Simulation summary

[r²SCAN+rVV10] P21/c-phase Hf0.5Zr0.5O2 with 12.5% of cation sites Y, 6.25% of cation sites Ge and 3.12% of O sites vacant to compensate charge, fully relaxed, single Hf13Zr13Y4Ge2O62 SQS: mean Bader charge of Y = 2.25 e, mean Bader charge of Hf = 2.71 e, mean Bader charge of Zr = 2.68 e, mean Bader charge of Ge = 2.50 e, mean Bader charge of O = -1.35 e
[r²SCAN+rVV10] t-Hf0.5Zr0.5O2 (space group P42/nmc) co-doped with 6.25% Y and 6.25% Sc on cation sites plus 3.12% compensating V_O per O site, fully relaxed, single Hf14Zr14Y2Sc2O62 SQS: mean Bader charge of Y = 2.26 e, mean Bader charge of Hf = 2.73 e, mean Bader charge of Zr = 2.69 e, mean Bader charge of Sc = 2.13 e, mean Bader charge of O = -1.36 e
[r²SCAN+rVV10] Pca2_1 Hf0.5Zr0.5O2:(Y,Ce) with 12.5% Y and 6.25% Ce on the cation sublattice and 3.12% charge-compensating V_O on the O sublattice, fully relaxed, single Hf13Zr13Y4Ce2O62 SQS (remark: the polar phase is strongly distorted; a more distorted form of the stress-free polar phase is lower): mean Bader charge of Y = 2.26 e, mean Bader charge of Hf = 2.73 e, mean Bader charge of Zr = 2.68 e, mean Bader charge of Ce = 2.41 e, mean Bader charge of O = -1.36 e
[r²SCAN+rVV10] tetragonal (P42/nmc) HfO2 with Y on 6.25% of the cation sites and compensating vacancies on 1.56% of the O sites, clamped to the polar phase's (111) plane at -2% biaxial strain, in its own lowest orientation, one quasi-random Hf30Y2O63 cell (remark: the tetragonal cell is distorted, and is tetragonal only on average): mean Bader charge of Y = 2.26 e, mean Bader charge of Hf = 2.73 e, mean Bader charge of O = -1.37 e
[r²SCAN+rVV10] Y-doped polar orthorhombic Hf0.5Zr0.5O2 (Pca2₁) with Y on 6.25% of cation sites and charge-compensating vacancies on 1.56% of O sites, in-plane lattice fixed to the polar phase's (111) plane at +1% biaxial strain, most stable orientation of this phase, one Hf15Zr15Y2O63 special quasirandom structure: mean Bader charge of Y = 2.24 e, mean Bader charge of Hf = 2.73 e, mean Bader charge of Zr = 2.69 e, mean Bader charge of O = -1.36 e
[r²SCAN+rVV10] Y-doped polar orthorhombic ZrO2 (Pca2₁) with Y on 6.25% of cation sites and charge-compensating vacancies on 1.56% of O sites, (111) film, +1% epitaxial strain, one Zr30Y2O63 SQS supercell: mean Bader charge of Y = 2.24 e, mean Bader charge of Zr = 2.69 e, mean Bader charge of O = -1.35 e
[r²SCAN+rVV10] polar orthorhombic (Pca21) Hf0.5Zr0.5O2 with Y on 12.5% of the cation sites and compensating vacancies on 3.12% of the O sites, (001) film at 0% biaxial strain, one quasi-random Hf14Zr14Y4O62 cell: mean Bader charge of Y = 2.25 e, mean Bader charge of Hf = 2.72 e, mean Bader charge of Zr = 2.68 e, mean Bader charge of O = -1.37 e
[r²SCAN+rVV10] tetragonal (P42/nmc) Hf0.5Zr0.5O2 with Y on 12.5% of the cation sites and Ta on 12.5% of the cation sites, stress-free, one quasi-random Hf12Zr12Y4Ta4O64 cell: mean Bader charge of Y = 2.27 e, mean Bader charge of Hf = 2.74 e, mean Bader charge of Zr = 2.70 e, mean Bader charge of Ta = 3.00 e, mean Bader charge of O = -1.35 e
[r²SCAN+rVV10] P21/c-phase Hf0.5Zr0.5O2 with 12.5% of cation sites Y, 6.25% of cation sites Ti and 3.12% of O sites vacant to compensate charge, fully relaxed, single Hf13Zr13Y4Ti2O62 SQS: mean Bader charge of Y = 2.24 e, mean Bader charge of Hf = 2.71 e, mean Bader charge of Zr = 2.68 e, mean Bader charge of Ti = 2.32 e, mean Bader charge of O = -1.35 e
[r²SCAN+rVV10] P21/c ZrO2 with 6.25% of the cations replaced by Y and 6.25% by Nb, in-plane lattice fixed to the polar phase's (001) plane at +2% biaxial strain, most stable orientation of this phase, one Zr28Y2Nb2O64 special quasirandom structure: mean Bader charge of Y = 2.24 e, mean Bader charge of Zr = 2.68 e, mean Bader charge of Nb = 2.88 e, mean Bader charge of O = -1.33 e
[r²SCAN+rVV10] polar orthorhombic HfO2 (space group Pca2_1) with 12.5% of the cations replaced by Y and 6.25% of the anions replaced by F, fully relaxed, single Hf28Y4O60F4 SQS: mean Bader charge of Y = 2.26 e, mean Bader charge of Hf = 2.73 e, mean Bader charge of O = -1.37 e, mean Bader charge of F = -0.82 e
[r²SCAN+rVV10] P21/c-phase Hf0.5Zr0.5O2 with 3.12% of cation sites Y, 3.12% of cation sites Ga and 1.56% of O sites vacant to compensate charge, fully relaxed, single Hf15Zr15YGaO63 SQS: mean Bader charge of Y = 2.24 e, mean Bader charge of Hf = 2.72 e, mean Bader charge of Zr = 2.68 e, mean Bader charge of Ga = 1.99 e, mean Bader charge of O = -1.35 e
[r²SCAN+rVV10] tetragonal (P42/nmc) ZrO2 with Y on 12.5% of the cation sites and compensating vacancies on 3.12% of the O sites, clamped to the polar phase's (001) plane at +2% biaxial strain, in its own lowest orientation, one quasi-random Zr28Y4O62 cell (remark: the tetragonal cell is distorted, and is tetragonal only on average): mean Bader charge of Y = 2.26 e, mean Bader charge of Zr = 2.68 e, mean Bader charge of O = -1.36 e
[r²SCAN+rVV10] ZrO2 (polar orthorhombic, No. 29) doped with Y and Mo on 12.5% and 6.25% of the cation sites respectively, fully relaxed, single Zr26Y4Mo2O64 SQS: mean Bader charge of Y = 2.25 e, mean Bader charge of Zr = 2.69 e, mean Bader charge of Mo = 2.84 e, mean Bader charge of O = -1.32 e
[r²SCAN+rVV10] t-Hf0.5Zr0.5O2 (space group P42/nmc) co-doped with 6.25% Y and 6.25% Gd on cation sites plus 3.12% compensating V_O per O site, fully relaxed, single Hf14Zr14Y2Gd2O62 SQS (remark: the tetragonal cell is distorted, and is tetragonal only on average; nearer to cubic than to tetragonal): mean Bader charge of Y = 2.26 e, mean Bader charge of Hf = 2.73 e, mean Bader charge of Zr = 2.70 e, mean Bader charge of Gd = 2.21 e, mean Bader charge of O = -1.37 e
[r²SCAN+rVV10] Y-substituted Pbca HfO2 (antipolar orthorhombic), Y/(all cations) = 18.8%, compensating O vacancy site fraction = 4.69%, fully relaxed, single Hf26Y6O61 SQS (remark: a more distorted form of the stress-free antipolar phase is lower): mean Bader charge of Y = 2.25 e, mean Bader charge of Hf = 2.72 e, mean Bader charge of O = -1.38 e
[r²SCAN+rVV10] monoclinic (P21/c) ZrO2 with Y on 12.5% of the cation sites and F on 6.25% of the anion sites, stress-free, one quasi-random Zr28Y4O60F4 cell: mean Bader charge of Y = 2.25 e, mean Bader charge of Zr = 2.68 e, mean Bader charge of O = -1.35 e, mean Bader charge of F = -0.81 e
[r²SCAN+rVV10] antipolar orthorhombic (Pbca) HfO2 co-doped with 12.5 cat.% Y and 12.5 cat.% Nb, fully relaxed, single Hf24Y4Nb4O64 SQS: mean Bader charge of Y = 2.24 e, mean Bader charge of Hf = 2.73 e, mean Bader charge of Nb = 2.88 e, mean Bader charge of O = -1.34 e
[r²SCAN+rVV10] ZrO2 in the monoclinic P21/c phase, Y substituting on 6.25% of cation sites and F on 3.12% of anion sites, fully relaxed, single Zr30Y2O62F2 SQS: mean Bader charge of Y = 2.25 e, mean Bader charge of Zr = 2.68 e, mean Bader charge of O = -1.34 e, mean Bader charge of F = -0.81 e
[r²SCAN+rVV10] tetragonal (P42/nmc) ZrO2 with Y on 3.12% of the cation sites and Ta on 3.12% of the cation sites, stress-free, one quasi-random Zr30YTaO64 cell: mean Bader charge of Y = 2.26 e, mean Bader charge of Zr = 2.70 e, mean Bader charge of Ta = 3.00 e, mean Bader charge of O = -1.35 e
[r²SCAN+rVV10] antipolar orthorhombic (Pbca) HfO2 co-doped with 3.12 cat.% Y and 3.12 cat.% Nb, fully relaxed, single Hf30YNbO64 SQS: mean Bader charge of Y = 2.25 e, mean Bader charge of Hf = 2.73 e, mean Bader charge of Nb = 2.88 e, mean Bader charge of O = -1.36 e
[r²SCAN+rVV10] Y-substituted Pbca Hf0.5Zr0.5O2 (antipolar orthorhombic), Y/(all cations) = 18.8%, compensating O vacancy site fraction = 4.69%, fully relaxed, single Hf13Zr13Y6O61 SQS (remark: the antipolar phase is strongly distorted; a more distorted form of the stress-free antipolar phase is lower): mean Bader charge of Y = 2.25 e, mean Bader charge of Hf = 2.72 e, mean Bader charge of Zr = 2.69 e, mean Bader charge of O = -1.37 e
[r²SCAN+rVV10] Y/Si co-doped HfO2 (12.5/6.25 cat.%, antipolar o-phase, Pbca) with 3.12% of its O sites vacant for charge balance, fully relaxed, single Hf26Y4Si2O62 SQS: mean Bader charge of Y = 2.25 e, mean Bader charge of Hf = 2.72 e, mean Bader charge of Si = 3.31 e, mean Bader charge of O = -1.39 e
[r²SCAN+rVV10] tetragonal P42/nmc HfO2 co-doped with Y on 3.12% of cation sites and F on 1.56% of anion sites, fully relaxed, single Hf31YO63F SQS: mean Bader charge of Y = 2.27 e, mean Bader charge of Hf = 2.74 e, mean Bader charge of O = -1.37 e, mean Bader charge of F = -0.82 e